{"compound": "Ba2CuP2O8(001) surface", "space_group": "C2/m, no. 12", "system": "6.6 Å film", "method": "DFT (PBEsol)", "remark": "not the ground state", "surface energy [J/m²]": 0.32}
{"compound": "La2Rh2Pd", "space_group": "P4/mbm", "system": "(100) surface, 11.0 Å film", "method": "optB86b-vdW", "remark": "doubtful: it includes the strain energy of another functional's geometry", "surface energy [J/m²]": 1.34}
{"compound": "BaPd8P2(001) surface", "space_group": "C2/m, no. 12", "system": "22.5 Å film", "method": "HSE06 hybrid DFT", "remark": "doubtful: it includes the strain energy of another functional's geometry", "surface energy [J/m²]": 1.04}
{"compound": "RbSrSb(100) surface", "space_group": "P4/nmm, no. 129", "system": "8.4 Å film", "method": "HSE06 hybrid DFT", "surface energy [J/m²]": 0.39}
{"compound": "Ni2CuAl4", "space_group": "R3m", "system": "(11-20) surface, 6.9 Å film", "method": "EAM (force field)", "surface energy [J/m²]": 1.31}
{"compound": "Pt4CuAl3(100) surface", "space_group": "Fmmm, no. 69", "system": "4.0 Å film", "method": "r2SCAN meta-GGA", "surface energy [J/m²]": 1.79}
{"compound": "NbPd2", "space_group": "I4/mmm", "system": "(110) surface, 9.4 Å film", "method": "r2SCAN meta-GGA", "surface energy [J/m²]": 1.86}
{"compound": "SrRuGe3(100) surface", "space_group": "I4mm, no. 107", "system": "11.1 Å film", "method": "DFT (PBEsol)", "surface energy [J/m²]": 1.04}
{"compound": "AgBi3O4Br2(110) surface", "space_group": "Amm2, no. 38", "system": "5.9 Å film", "method": "SevenNet-0 (machine-learned potential)", "surface energy [J/m²]": 0.40}
{"compound": "SnSe", "space_group": "I4/m", "system": "(110) surface, 12.1 Å film", "method": "PET-OMat-S (machine-learned potential)", "surface energy [J/m²]": 0.06}
{"compound": "Ru2Co(0001) surface", "space_group": "P-3m1, no. 164", "system": "6.3 Å film", "method": "PBEsol+SOC", "surface energy [J/m²]": 2.66}
{"compound": "Cu2SiS2Se(010) surface", "space_group": "Imm2, no. 44", "system": "22.0 Å film", "method": "vdW-DF-cx", "remark": "doubtful: it includes the strain energy of another functional's geometry", "surface energy [J/m²]": 0.56}